DFT results

HfTi3O8 (space group C222), +2.4% uniaxial strain along [010] / DFT-LDA / a 5.322 Å / lattice constant b 9.988 Å / unit-cell edge length c 5.327 Å / mass per unit volume 5.279 g/cm3 / mean nearest-neighbour (NN) spacing 1.918 Å / shortest center-to-vertex distance in the Ti coordination polyhedron 1.892 Å
monoclinic ordered Hf1.5Ti1.5N2O3 (space group Cm, no. 8), under biaxial strain of +1.2% in the (001) plane / r2SCAN meta-GGA / a 10.21 Å / lattice constant b 3.965 Å / unit-cell edge length c 10.16 Å / mass per unit volume 6.710 g/cm3 / mean nearest-neighbour (NN) spacing 1.991 Å / shortest center-to-vertex distance in the Hf coordination polyhedron 2.041 Å
SrPbTi2O6 (space group I-42m), +1% uniaxial strain along [001] / DFT (PBE) / a 5.564 Å / unit-cell edge length c 7.999 Å / mass per unit volume 6.526 g/cm3 / mean nearest-neighbour (NN) spacing 2.123 Å / shortest center-to-vertex distance in the Sr coordination polyhedron 2.687 Å / maximum first-shell Sr–neighbour separation r_max 2.928 Å
monoclinic ordered GeS0.25Se0.75 (space group Pm, no. 6) / rVV10 / a 4.509 Å / lattice constant b 3.888 Å / unit-cell edge length c 11.14 Å / mass per unit volume 4.759 g/cm3 / mean nearest-neighbour (NN) spacing 2.568 Å / β (conventional cell) 90.42 °